An O atom (bonded to 1 In, 1 Ga and 1 Zn at 1.80 to 2.07 Å) in amorphous 5:1:6 indium-gallium-zinc oxide (quenched structure 7, no defects) was studied in LAK on r2SCAN geometries (remark: such values missed their lab check; a learned potential made the glass), where its C_Q (e²qQ/h) of ¹⁷O equals 4.58 MHz.

interstitial B at the coincidence interface of Al3Sc(111) with N-terminated WC-type TaN(0001) (energetically preferred site, 0.87 nm² of interface per solute atom, 1:4 surface cells matched at 0°, mismatch strain of -1.6% and -1.6% taken up by TaN) was studied in r2SCAN (remark: an idealized interface, with no sites tried inside the TaN), where its smallest B-Sc spacing around the B solute equals 2.21 Å and its V_Voronoi of the B solute equals 9.5 Å3.

Within DD-RSH-CAM, Fe in an interstitial position in luzonite Ga3AlAs4 (ordered alloy) (remark: a lower state may be missing; this method missed its lab check) is found to have a maximum stable charge state, q_max of 2 e and a lowest charge state that is stable of 0.00 e.

Interstitial H in zinc-blende InP (space group F-43m) (charge 0, spin 1/2, about C3v symmetry, nucleus: In with 4 P at 2.55 to 2.56 Å, 4.23 Å from the atom with the most spin, mean of 3 alike) was studied in DD-PBE0 on HSE06 geometries (remark: this charge is never the stable one; the isotropic part lacks core polarization), where its indium-115 isotropic HFC constant equals 162 MHz and its ¹¹⁵In anisotropic HF coupling A_aniso (A∥ = A_iso + 2A_aniso) equals 6.50 MHz.